{"formula": "amorphous oxide of Ga and Zn in the atomic ratio 5:1", "case": "O atom (bonded to 3 Ga; 2.76 Å from the defect) (the lower in coupling of 2 such) at an O vacancy holding one H (charge -1; as H on metal; the missing O was bonded to 3 Ga; nearest metals Ga at 1.6 Å, Ga at 2.1 Å, Ga at 2.2 Å, Zn at 3.2 Å and Ga at 3.6 Å)", "xc": "r2SCAN", "remark": "such values missed their lab check; a learned potential made the glass; metals trap two of the electrons", "quadrupole coupling C_Q of ¹⁷O [MHz]": 5.82, "field-gradient asymmetry η": 0.15}
{"formula": "amorphous InGaZnO_x (In/Ga/Zn molar ratio 1/4/1)", "case": "O atom (bonded to 2 In and 2 Ga; 3.48 Å from the defect) at interstitial H (charge -1; as a hydroxyl; nearest metals Ga at 2.3 Å, Ga at 2.5 Å, Ga at 2.5 Å, Ga at 2.9 Å and In at 3.3 Å)", "xc": "HSE06 on r²SCAN geometries", "remark": "such values missed their lab check; a learned potential made the glass; metals trap two of the electrons, and in HSE06 such forms are almost never as stable as charge +1; includes a lasting rearrangement of the glass", "quadrupole coupling C_Q of ¹⁷O [MHz]": 4.58}
{"formula": "amorphous form of InGaZnO₄", "case": "O atom (bonded to 1 In, 1 Ga and 2 Zn; 3.50 Å from the defect) at an O vacancy with one H 4.0 Å away (charge -1; as H on metal; the missing O was bonded to 1 In, 1 Ga and 1 Zn; the metals nearest to the vacant site are Ga at 1.4 Å, In at 1.7 Å, Zn at 2.2 Å, Zn at 3.3 Å and In at 3.5 Å)", "xc": "r2SCAN", "remark": "such values missed their lab check; a learned potential made the glass; metals trap two of the electrons, and in HSE06 such forms are almost never as stable as charge +1", "quadrupole coupling C_Q of ¹⁷O [MHz]": 2.36, "field-gradient asymmetry η": 0.10}
{"formula": "amorphous In-Zn oxide (In:Zn = 2:1)", "case": "O atom (bonded to 2 In and 2 Zn; 3.57 Å from the defect) at interstitial H (charge -1; as H on metal; nearest metals Zn at 1.6 Å, Zn at 2.4 Å, In at 2.7 Å, In at 3.3 Å and In at 3.4 Å)", "xc": "HSE06 on r²SCAN geometries", "remark": "such values missed their lab check; a learned potential made the glass; usually not the lowest form at this charge", "quadrupole coupling C_Q of ¹⁷O [MHz]": -1.64}
{"formula": "amorphous oxide of Ga and Zn in the atomic ratio 1:1", "case": "O atom (bonded to 2 Ga and 1 Zn; 2.45 Å from the defect) at an O vacancy holding two H (charge +2; as one H on metal and a hydroxyl; the missing O was bonded to 2 Ga and 1 Zn; nearest metals Ga at 1.7 Å, Ga at 1.9 Å, Zn at 2.3 Å, Zn at 2.7 Å and Ga at 3.4 Å)", "xc": "r2SCAN", "remark": "such values missed their lab check; a learned potential made the glass", "quadrupole coupling C_Q of ¹⁷O [MHz]": 4.78, "field-gradient asymmetry η": 0.35}
{"formula": "amorphous oxide of In and Ga in the atomic ratio 2:1", "case": "O atom (bonded to 2 In and 1 Ga; 3.95 Å from the defect) at an O vacancy holding two H (charge 0; as two H on metals; the missing O was bonded to 1 In and 2 Ga; nearest metals Ga at 2.0 Å, Ga at 2.1 Å, In at 2.4 Å, In at 2.9 Å and Ga at 3.6 Å)", "xc": "HSE06 on r²SCAN geometries", "remark": "such values missed their lab check; a learned potential made the glass", "quadrupole coupling C_Q of ¹⁷O [MHz]": 5.29}
{"formula": "amorphous oxide of In and Zn in the atomic ratio 5:1", "case": "O atom (bonded to 4 In; to 3 In without the defect; 2.66 Å from the defect) at interstitial H (charge -1; as a hydroxyl; nearest metals In at 2.5 Å, In at 2.6 Å, In at 2.6 Å, In at 2.8 Å and In at 2.9 Å)", "xc": "r2SCAN", "remark": "such values missed their lab check; a learned potential made the glass; it may ionize in a larger cell; metals trap two of the electrons, and in HSE06 such forms are almost never as stable as charge +1; the sign means little, as η is near 1", "quadrupole coupling C_Q of ¹⁷O [MHz]": -1.15, "field-gradient asymmetry η": 0.95}
{"formula": "amorphous In-Zn oxide (In:Zn = 1:5)", "case": "O atom (bonded to 4 Zn; 3.98 Å from the defect) at interstitial H (charge -1; as a hydroxyl; nearest metals Zn at 2.5 Å, Zn at 2.5 Å, Zn at 2.6 Å, Zn at 2.7 Å and In at 2.9 Å)", "xc": "HSE06 on r²SCAN geometries", "remark": "such values missed their lab check; a learned potential made the glass; it may ionize in a larger cell; metals trap two of the electrons, and in HSE06 such forms are almost never as stable as charge +1; includes a lasting rearrangement of the glass", "quadrupole coupling C_Q of ¹⁷O [MHz]": -1.72}